DFT results

We ran MACE-MPA-0 (machine-learned potential) on CsSr2AsCl2 (space group P-6m2) (remark: without LO-TO splitting) and found that its top optical phonon is 181 cm⁻¹.
We ran GGA-PBE on orthorhombic ordered Cd₀.₅Hg₀.₅Se₀.₅Te₀.₅ (space group #25) (remark: without LO-TO splitting) and found that its top optical phonon is 157 cm⁻¹.